Calculated properties

BaTiO in No. 129 / r²SCAN / calculated bandgap energy: 0.0 eV
Cr2CoGa in P4mm / r²SCAN / calculated bandgap energy: 0.0 eV
Rb<sub>3</sub>Na<sub>2</sub>SiP<sub>3</sub> in No. 14 / LAK / calculated bandgap energy: 1.6 eV
NbMoAs2 in P21/m / r²SCAN / calculated bandgap energy: 0.0 eV
Sn<sub>2</sub>OBr<sub>2</sub>·H<sub>2</sub>O in No. 77 / r2SCAN+rVV10 / calculated bandgap energy: 2.6 eV
MgRu in No. 150 / r²SCAN / calculated bandgap energy: 0.0 eV
Be<sub>15</sub>SiB<sub>2</sub>C<sub>6</sub> in No. 44 / HSE06 / calculated bandgap energy: 0.8 eV
Rb4LiInSn3 in Cc / HSE06 / calculated bandgap energy: 1.0 eV
MgB2C6 in F222 / r²SCAN / calculated bandgap energy: 0.0 eV
Ni<sub>4</sub>AlPSe<sub>4</sub> in No. 164, spin-unpolarized / r2SCAN+rVV10 / calculated bandgap energy: 0.0 eV
Ta3Si in P42/n / r²SCAN / calculated bandgap energy: 0.0 eV [experimental value: Ta3Si (A15, Pm-3n): band gap = 0 eV (a metal, no gap)]
(ClOF<sub>3</sub>)(ClF<sub>3</sub>) in No. 19 / r2SCAN+rVV10 / calculated bandgap energy: 3.4 eV